Computed values

Calculations on fluorine interstitial (F_i) in a-InGaZnO4 quenched at a rate of 270 K/ps (fluoride site in the -1 state, F bound to 3 In (2.15, 2.16, 2.55 Å), E_F at the CB edge, vs. ½F2) with r²SCAN (remark: a learned potential made the glass; not checked against measurements; one site in one model) yield a formation energy at charge -1 of -3.69 eV.
Calculations on CH3CH(CH3)NCHC adsorbed on Si-terminated NiSi2(111) with RPBE//rev-vdW-DF2 (remark: the same calculation in rev-vdW-DF2 missed its lab check) yield a formation energy taking CH4(g), NH3(g) and H2(g) as reference states of 6.36 eV.
Calculations on an aluminum adatom on the (111) face of fcc aluminum (surface reconstruction not considered) with RPBE (remark: not checked against measurements) yield a formation energy referenced to the bulk of 0.82 eV.
With r²SCAN+rVV10//rev-vdW-DF2, we obtain for SiHF/C54-TiSi2(111) (Si-terminated, Si precoverage 17.6 nm⁻²) (simulation cell of 1.36 nm² in the surface plane) (remark: the same calculation in rev-vdW-DF2 missed its lab check on clean surfaces; the surface itself rearranges; the layer rearranges into a lower form than its reference; the layer has a lower arrangement that the search missed; the search may have missed a lower arrangement of the layer) a formation energy taking HF(g), SiH4(g) and H2(g) as reference states of -2.12 eV and a change in E_ads with respect to the pristine surface (positive = less strongly bound) of -0.48 eV.
Calculations on atomic hydrogen adsorbed on the Si-terminated (111) surface of CoSi2 with 3.6 preadsorbed CO per nm² (simulation cell of 1.12 nm² in the surface plane) with r²SCAN+rVV10//rev-vdW-DF2 (remark: the same calculation in rev-vdW-DF2 missed its lab check on clean surfaces) yield a formation energy E_f with respect to gaseous H2 of -0.23 eV and a change in E_ads with respect to the pristine surface (positive = less strongly bound) of 0.28 eV.
Calculations on CCHCHCCCO adsorbed on the Rh (211) facet with rev-vdW-DF2 (remark: this method missed its lab check) yield a formation energy taking CH4(g), H2O(g) and H2(g) as reference states of 6.66 eV.
Calculations on SiF2CH3 adsorbed on Co/Si-terminated CoSi(100) with RPBE//rev-vdW-DF2 (remark: the same calculation in rev-vdW-DF2 missed its lab check) yield a reaction energy of formation from gaseous CH4, SiH4, HF and H2 of -2.43 eV.
With optB88-vdW//rev-vdW-DF2, we obtain for NiI(ads) on the mixed Ni–Si termination of NiSi(010) (unit cell edges b < a < c) (remark: the same calculation in rev-vdW-DF2 missed its lab check) a ΔE_f (vs. Ni(s), HI(g), H2(g)) of -2.14 eV.
With HISS, we obtain for interstitial oxygen in amorphous gallium zinc oxide (Ga:Zn = 1:1) (at a site where it rests at charge 0 as a peroxide ion, with O bonded to Ga at 1.94 Å, Zn at 2.05 Å, Zn at 2.06 Å, and O bonded to Zn at 1.95 Å, Zn at 2.33 Å, Zn at 2.41 Å, Fermi level at the conduction band minimum, against ½O2) (remark: a learned potential made the glass; not checked against measurements, and a related check on crystals missed; a single hole may be bound too weakly; one site in one model) a formation energy at charge -1 of -0.53 eV.
Calculations on W((CH3)3CN)2(N(CH3)2) adsorbed on Si-terminated tetragonal WSi2(112) with r²SCAN+rVV10//rev-vdW-DF2 (remark: the same calculation in rev-vdW-DF2 missed its lab check) yield an E_f (vs. W(s), CH4(g), NH3(g), H2(g)) of 6.10 eV.
Calculations on interstitial oxygen in amorphous indium zinc oxide (In:Zn = 1:2) (at a site where it rests at charge 0 as a peroxide ion, with O bonded to Zn at 1.97 Å, In at 2.09 Å, and O bonded to Zn at 2.06 Å, Zn at 2.12 Å, Zn at 2.18 Å, Fermi level at the conduction band minimum, against ½O2) with HSE06 (relaxed in HSE06) (remark: a learned potential made the glass; not checked against measurements, and a related check on crystals missed; one site in one model; a lower form of another sort isn't counted) yield a formation energy at charge -1 of 0.60 eV.
With HSE06, we obtain for interstitial H near the interface of HfO2/SiO2 on Si(001) (1.0 Å into the Si from interface 1, the upper (001) face of Si against SiO2, bonded to 2 Si at charge +1, bonded to 1 Si at charge -1, Fermi level at the VBM of Si, against H2 molecules) (remark: one site in one model; not checked against measurements) a formation energy of the defect with charge q = +1 of 0.53 eV.
Calculations on BN(CH3)2 adsorbed on the Mo (110) facet with optB88-vdW//rev-vdW-DF2 (remark: the same calculation in rev-vdW-DF2 missed its lab check) yield a reaction energy of formation from gaseous BH3, NH3, CH4 and H2 of -0.84 eV.
Calculations on CH3C(C)CH on the (0001) surface of ruthenium precovered with 3.9 nitrogen atoms per nm² (simulation cell of 1.02 nm² in the surface plane) with rev-vdW-DF2 (remark: this method missed its lab check on clean surfaces; the layer rearranges into a higher form than its reference, and a lower one may exist; the search may have missed a lower arrangement of the layer) yield an energy of formation from CH4(g) and H2(g) of 3.55 eV and a change in E_ads with respect to the pristine surface (positive = less strongly bound) of 0.65 eV.
With DD-PBE0, we obtain for the O-site N dopant in amorphous InGaZnO (In/Ga/Zn = 10/1/1) (O site with In nearest neighbors at 2.09, 2.15, 2.26 and 2.42 Å before doping, E_C − E_F = 0, energies referred to ½N2 and ½O2) (remark: a learned potential made the glass; not checked against measurements, and a related check on crystals missed; a single hole may be bound too weakly; one site in one model) a formation energy at charge 0 of 4.66 eV.
With HSE06 (relaxed in HSE06), we obtain for interstitial H2 in a-InGaZnO with In:Ga:Zn = 5:1:3 (averaged over sites adjacent to voids, E_F at the CBM, relative to H2 gas) (remark: a learned potential made the glass; not checked against measurements) an E_form (molecular H2, charge 0) of 0.33 eV.
With RPBE//rev-vdW-DF2, we obtain for adsorbed NH2 on Al/Ni-terminated NiAl(110) (remark: the same calculation in rev-vdW-DF2 missed its lab check) an energy of formation from NH3(g) and H2(g) of 0.02 eV.
With HISS, we obtain for an O vacancy near the Al2O3/4H-SiC(0001) interface (2.9 Å into the amorphous Al2O3 from interface 1, the Si face, (0001), of 4H-SiC against Al2O3, at a site bonded to 3 Al, Fermi level at the VBM of 4H-SiC, against O2 molecules) (remark: one site in one model; includes a wider rearrangement of the stack; not converged with the cell's size; a lower structure may be missing; not checked against measurements) a formation energy of the defect with charge q = +2 of 2.09 eV.
Calculations on c-C(CHCH)CCHCHCH/Ir(211) with optB88-vdW//rev-vdW-DF2 (remark: the same calculation in rev-vdW-DF2 missed its lab check) yield an energy of formation from CH4(g) and H2(g) of 6.19 eV.
With HSE06 (relaxed in HSE06), we obtain for the O-site F dopant in amorphous InGaZnO (In/Ga/Zn = 2/3/1) (on a fourfold O site with Ga (1.86, 2.06 Å) and In (2.20, 2.23 Å) neighbors in the pristine host, Fermi energy at the conduction band edge, with respect to ½F2 and ½O2) (remark: a learned potential made the glass; not checked against measurements; one site in one model; includes a lasting rearrangement of the glass) a formation energy at charge -1 of 0.86 eV.
With r²SCAN+rVV10//rev-vdW-DF2, we obtain for CF3C(O)CC(CF3)O adsorbed on the Cu (111) facet (remark: the same calculation in rev-vdW-DF2 missed its lab check) a reaction energy of formation from gaseous H2O, CH4, HF and H2 of 10.29 eV.
Calculations on the O-site Cl dopant in amorphous InGaZnO (In/Ga/Zn = 1/2/1) (O site originally coordinated by Ga (1.85 Å), Zn (1.94 Å) and In (2.27 Å), E_F at the CBM, referenced to ½Cl2 and ½O2) with HISS (remark: a learned potential made the glass; not checked against measurements; one site in one model) yield a formation energy at charge +1 of 1.61 eV and a formation energy at charge -1 of 2.53 eV.
Calculations on Ta(HBr)NBr4 adsorbed on the N-terminated (10-11) surface of ε-TaN with r²SCAN+rVV10//rev-vdW-DF2 (remark: the same calculation in rev-vdW-DF2 missed its lab check) yield an E_f (vs. Ta(s), HBr(g), NH3(g), H2(g)) of -8.16 eV.
Calculations on CHCHCCHCH adsorbed on Al-terminated θ-CuAl2(001) with optB88-vdW//rev-vdW-DF2 (remark: the same calculation in rev-vdW-DF2 missed its lab check) yield an energy of formation from CH4(g) and H2(g) of 5.11 eV.
Calculations on interstitial fluorine in amorphous indium gallium oxide (In:Ga = 1:1) (at a site where it rests at charge -1 as a fluoride ion, with F bonded to In at 2.14 Å, Fermi level at the conduction band minimum, against ½F2) with HSE06 (relaxed in HSE06) (remark: a learned potential made the glass; not checked against measurements; one site in one model) yield a formation energy at charge -1 of -3.07 eV.
With rev-vdW-DF2, we obtain for adsorbed HfNCl on Hf/N-terminated HfN(100) (remark: this method missed its lab check) an E_f (vs. Hf(s), HCl(g), NH3(g), H2(g)) of -2.45 eV.
With RPBE//rev-vdW-DF2, we obtain for MoF adsorbed on the Mo/N-terminated (001) surface of β-Mo2N (remark: the same calculation in rev-vdW-DF2 missed its lab check) a ΔE_f (vs. Mo(s), HF(g), H2(g)) of 0.08 eV.
Calculations on CH2NCH2 adsorbed on Ni-terminated δ-Ni2Si(100) (axes b < a < c) with RPBE//rev-vdW-DF2 (remark: the same calculation in rev-vdW-DF2 missed its lab check) yield a formation energy taking CH4(g), NH3(g) and H2(g) as reference states of 3.29 eV.
Calculations on CNH2 adsorbed on Si-terminated TiSi(210) (axes b < c < a) with optB88-vdW//rev-vdW-DF2 (remark: the same calculation in rev-vdW-DF2 missed its lab check) yield a formation energy taking CH4(g), NH3(g) and H2(g) as reference states of 1.22 eV.
Calculations on phosphorus adatom on the silicon-terminated Mo3Si(110) surface with r²SCAN+rVV10//rev-vdW-DF2 (remark: the same calculation in rev-vdW-DF2 missed its lab check) yield an energy of formation from PH3(g) and H2(g) of -1.30 eV.
With optB86b-vdW on r²SCAN geometries, we obtain for a neutral tungsten vacancy defect (Vac(W)) in ditungsten carbide (W2C) [P-31m] (rich limits from the elemental reference phases or the onset of spontaneous vacancy formation, neglecting secondary compound phases) (remark: not checked against measurements) a formation energy under W-rich conditions of 1.70 eV and a formation energy under C-rich conditions of 1.63 eV.
Calculations on the O-site N dopant in amorphous InGaZnO (In/Ga/Zn = 2/1/3) (O site originally coordinated by Ga (1.78 Å) and two Zn (1.88, 1.97 Å), E_F at the CBM, referenced to ½N2 and ½O2) with HISS (remark: a learned potential made the glass; not checked against measurements, and a related check on crystals missed; a single hole may be bound too weakly; one site in one model) yield a formation energy at charge 0 of 4.46 eV.